Calculated properties

monoclinic NaBaTa2O6 (C2/m), C-for-O substitution (site 2 of 2), 1/18 substitution by HSE06 -> substitutional energy 5.47 eV
Sc4SnC2Se (P-6m2), neutral Sc vacancy (site 2 of 2), 32-atom cell, from the pure elements by r2SCAN -> defect formation enthalpy ΔH_f 5.91 eV
hexagonal Nb2RuAl3(10-10) surface (P6_3/mmc), film thickness 13.4 Å by HSE06 -> theoretical band gap 0.00 eV
Zr6CoSn2 (P-62m), Hf substituting for Zr (13-fold site), 1 in 18 by r²SCAN+SOC -> electronic density of states near the Fermi level (within about 0.4 eV) 0.955 states/eV per atom
FeCo2Ga (Fm-3m), Pt substituting for Ga, 1 in 8 by PBEsol -> electronic density of states near the Fermi level (within about 0.4 eV) 0.551 states/eV per atom, near-E_F spin polarization -14.61 %, net spin magnetic moment per cell 39.68 μB, max. atomic spin moment m_s 2.752 μB
trigonal Mg2In7(0001) surface (P-31m), film thickness 7.3 Å by r²SCAN+SOC (remark: doubtful: the k-mesh, or the interpolation on it, may be too coarse) -> work function φ 4.30 eV
monoclinic HgGa2Se2(010) surface (C2/m), film thickness 5.6 Å by LDA (remark: doubtful: it includes the strain energy of another functional's geometry) -> γ_surf 0.71 J/m^2
wurtzite SiC, S-for-C substitution, 1/18 substitution by TPSS -> R(589 nm) 11.27 %, refractive index at 589 nm 2.001, extinction coefficient at 589 nm 0.119, extinction coefficient at 193 nm 2.353
tetragonal YbCuAs2(100) surface (P4/nmm), film thickness 5.8 Å by HSEsol -> electronic density of states near the Fermi level (within about 0.2 eV) 0.677 states/eV per atom
monoclinic SO3 (P2_1/c), Si-for-S substitution, 1/8 substitution by r²SCAN+rVV10 -> net spin magnetic moment per cell 2 μB, max. atomic spin moment m_s 0.694 μB
USn3 (Pm-3m) by PBEsol (remark: not the ground state) -> electronic density of states near the Fermi level (within about 0.2 eV) 1.912 states/eV per atom, avg. Fermi velocity v_F 1.888 10⁵ m/s
rhombohedral Co3Ag3Cu2 (R3m), Mn-for-Cu substitution (next to 6 Co and 6 Cu), x_Mn = 25% by r2SCAN -> electronic density of states near the Fermi level (within about 0.4 eV) 0.554 states/eV per atom, near-E_F spin polarization -50.46 %, net spin magnetic moment per cell 14.67 μB, max. atomic spin moment m_s 3.581 μB
cubic MgGa3(111) surface (Pm-3m), film thickness 9.5 Å by r2SCAN -> average nearest-neighbor distance ⟨d_NN⟩ 2.875 Å, slab thickness between the outermost nuclei 7.102 Å, smallest interatomic separation 2.867 Å
orthorhombic Zr3MoW (Cmcm) by r2SCAN -> ρ_calc 9.305 g/cc, average nearest-neighbor distance ⟨d_NN⟩ 2.838 Å, unit-cell parameter a 4.801 Å, lattice constant b 17.15 Å, unit cell dimension c 4.800 Å, mean nearest-neighbour (NN) distance of tungsten for a coordination number of 8 2.888 Å
hexagonal Mg4IrPtAl2 (P-6m2), Ca-for-Mg substitution (next to 3 Al, 3 Ir, 4 Mg and 1 Pt), 1/16 substitution by HSE06 -> electronic density of states near the Fermi level (within about 0.4 eV) 0.368 states/eV per atom
tetragonal MgIn2 (I4/mmm) by PBEsol -> unit-cell parameter a 3.304 Å, unit cell dimension c 12.97 Å
Pt2Cu3Al4 (P2/m), neutral Pt vacancy (site 2 of 2), 36-atom cell by r²SCAN+SOC -> electronic density of states near the Fermi level (within about 0.4 eV) 0.338 states/eV per atom
cubic Ti4Ni3Ag5Al4 (P-43m) by HSE06 -> volume 15.0 Å3/atom
orthorhombic CdSeO4(100) surface (Pmn2_1), film thickness 6.6 Å by PBEsol -> theoretical band gap 2.35 eV
In5AlAs6 (P-1), neutral In vacancy (site 1 of 3), 36-atom cell by rMS-RPBEl -> electronic density of states near the Fermi level (within about 0.4 eV) 0.383 states/eV per atom
D019 Fe3Ge (P63/mmc), (10-10) surface, 8.8 Å film by PBEsol -> net magnetization 1.52 μB per atom
MnP-type PtSi, Ga-for-Si substitution, x_Ga = 25% by r2SCAN -> electronic density of states near the Fermi level (within about 0.4 eV) 0.204 states/eV per atom
monoclinic Nb6O (C2/m), neutral Nb vacancy (site 1 of 2), 28-atom cell, Nb-rich growth conditions by PET-OMat-S (machine-learned potential) -> defect formation enthalpy ΔH_f 2.32 eV
anti-CdI2-type Ta2C, Bi-for-Ta substitution, 1/18 substitution by PBEsol -> substitutional energy 5.13 eV
tetragonal CsAuC2 (P4/mmm) by PET-MAD-S 1.6 (machine-learned potential) -> volume 29.8 Å3/atom
rhombohedral Lu2O3(0001) surface (R-3c), film thickness 4.9 Å by HISS -> theoretical direct gap E_g,dir 4.180 eV; vs experimental value: bulk Lu2O3 (cubic, Ia-3): band gap = 5.8 eV
hexagonal La3HfBi5 (P6_3/mcm), Sr-for-La substitution, 1/12 substitution by HISS -> electronic density of states near the Fermi level (within about 0.4 eV) 0.265 states/eV per atom
monoclinic AuGa5Te8 (C2), neutral interstitial Te, 56-atom supercell, referenced to the pure elements by PBEsol -> defect formation enthalpy ΔH_f 1.59 eV
Ta2Nb, slab cut parallel to the (10-10) plane, film thickness ~12 Å, {211}-oriented with respect to the parent cubic axes by PBEsol -> unit-cell parameter a 2.849 Å, lattice constant b 4.629 Å, average nearest-neighbor distance ⟨d_NN⟩ 2.739 Å, vertical distance between the top and bottom atoms 10.33 Å
4H-PbI2, Bi-for-Pb substitution, x_Bi = 25% by PBEsol (remark: doubtful) -> net spin magnetic moment per cell 0.152 μB, max. atomic spin moment m_s 0.061 μB
monoclinic ZrTi5C6(010) surface (C2/m), film thickness 4.6 Å by HISS (remark: doubtful: it includes the strain energy of another functional's geometry) -> γ_surf 4.43 J/m^2
rhombohedral SnGe11 (R3), In-for-Sn substitution, 1/4 substitution by BEEF-vdW (remark: doubtful: it includes the strain energy of another functional's geometry) -> substitutional energy 0.41 eV